DFT results

r²SCAN run on FeNi3 in P63/mmc, (10-11) surface, ending in FeNi over 2 Ni finished: moment within spheres of topmost atoms (Ni) = 0.88 μB, moment within spheres of topmost atoms (Fe) = 3.22 μB
r²SCAN run on TlTi5Se8 in C2/m, monoclinic, (010) surface, terminated by TlTi5Se8 over TlTi5Se8 finished: moment within spheres of topmost atoms (Ti) = 0.64 μB
r²SCAN run on hexagonal Laves phase TiFe2, (10-11) surface, terminated by half a plane of Fe over TiFe finished: moment within spheres of topmost atoms (Fe) = 2.91 μB, moment within spheres of topmost atoms (Ti) = 1.45 μB
r²SCAN run on Sc2CrIrO8 in Cmmm, orthorhombic, (001) surface, terminated by half a plane of CrO2 over ScO2 finished: moment within spheres of topmost atoms (Cr) = 0.79 μB